DFT results

ωB97M-V//r²SCAN+rVV10 with a CCSD(T) cluster correction gives the reaction O-Si(SiCl3)Cl2* + H2O → O-Si(SiCl3)Cl(OH)* + HCl (co-reactant's ligand exchange; following O-H* + Si2Cl6 → O-Si(SiCl3)Cl2* + HCl; the grafted Si is bonded to one O of the surface; SiCl3 = trichlorosilyl) on amorphous SiO2 with 4.1 OH per nm² (1.45 nm² cell) (remark: r2SCAN+rVV10 missed its lab check on barriers; a higher saddle may lie on the way; one patch of a glass that a learned potential made) an activation barrier (from the adsorbed state) of 0.76 eV, a transition-state energy (relative to the separated reactants) of 0.27 eV and a reverse barrier (from the adsorbed products) of 0.76 eV.
rev-vdW-DF2//r²SCAN+rVV10 gives the reaction O-H* + SiCl4 → O-SiCl3* + HCl (first ligand exchange) on a-InGaZnO₄ (6.9 OH/nm²) (periodic cell with a 1.16 nm² cross section) (remark: r2SCAN+rVV10 missed its lab check on barriers; a higher saddle may lie on the way; one patch of a glass that a learned potential made) an activation barrier (from the adsorbed state) of 0.38 eV, a transition-state energy (relative to the separated reactants) of -0.54 eV, a reverse barrier (from the adsorbed products) of 0.56 eV and an overall barrier (largest rise from any state to a later one, desorption included) of 0.38 eV.
r²SCAN+rVV10 gives the etch step (*Ge)(*GeH)2GeH + HBr(g) → (*Ge)(*GeH)GeHBr + *GeH2 (HBr breaking the Ge-Ge chain bond) on H-covered Ge(110) with one adatom bound to each topmost Ge (periodic slab with a lateral area of 1.36 nm²) (remark: this method missed its lab check on barriers) an activation barrier (from the adsorbed state) of 1.68 eV, a transition-state energy (relative to the separated reactants) of 1.52 eV, a reverse barrier of 1.27 eV and an overall barrier (largest rise from any state to a later one) of 1.68 eV.
RPBE//r²SCAN+rVV10 predicts that the reaction WF6 → WF5* + F* (dissociative adsorption) on bare wurtzite ZnO(10-10) (1.34 nm² cell) (remark: r2SCAN+rVV10 missed its lab check on barriers) has an activation barrier (from the adsorbed state) of 0.03 eV, a transition-state energy (relative to the separated reactants) of -0.42 eV and a reverse barrier of 0.30 eV.
HSE06-D3(BJ)//r²SCAN+rVV10 predicts that the reaction SnH4(g) → SnH3* + H* (dissociative adsorption) at the two atoms of one dimer (bare Si and bare Si) on H-terminated Si(001)-(2×1) except at the reaction site (2.36 nm² slab cell) (remark: r2SCAN+rVV10 missed its lab check on barriers; a lower path may exist) has an activation barrier (from the adsorbed state) of 0.00 eV, a transition-state energy (relative to the separated reactants) of -0.68 eV and a reverse barrier of 2.14 eV.
HSE06-D3(BJ)//r²SCAN+rVV10 predicts that the etch step CH2F2(g) → CH2F (on 1 O) + F (on 1 Al) (CH2F2 breaking its C-F bond) on bare α-Al2O3(0001) (1.37 nm² cell) (remark: not checked against measurements) has an activation barrier (from the adsorbed state) of 0.91 eV, a transition-state energy (relative to the separated reactants) of 0.06 eV and a reverse barrier of 2.07 eV.
rev-vdW-DF2//r²SCAN+rVV10 predicts that the etch step CH2F2(g) → CH2F (on 1 N) + F (on 1 Si) (CH2F2 breaking its C-F bond) on β-Si₃N₄(0001) surface without terminating groups (periodic slab with a lateral area of 1.50 nm²) (remark: not checked against measurements; the surface is metastable, as it has a lower form) has an activation barrier (from the adsorbed state) of 0.21 eV, a transition-state energy (relative to the separated reactants) of -0.72 eV and a reverse barrier of 2.49 eV.
r²SCAN+rVV10 predicts that the reaction O-H* + HfCpCl3 → O-HfCl3* + CpH (HfCpCl3 = trichloro(cyclopentadienyl)hafnium) on TiN(111) ending in a complete oxygen layer at the would-be nitrogen sites, with every third O atom bonded to H (lateral cell area: 0.93 nm²) (remark: this method missed its lab check on barriers) has an activation barrier (from the adsorbed state) of 1.07 eV and a transition-state energy (relative to the separated reactants) of 0.14 eV.